Computed values

Formula	Theory	Conduction-band offset (second layer minus the first layer) [eV]	Valence-band offset (first layer minus the second layer) [eV]	Computed band gap E_g of the first layer [eV]	Computed band gap E_g of the second layer [eV]
In0.4375Ga0.5625As0.625P0.375/AlxGa1−xAs (x = 0.9375) heterojunction on a (001) In0.375Al0.625As substrate	HSE06 + SOC	0.408	0.287	1.03	1.73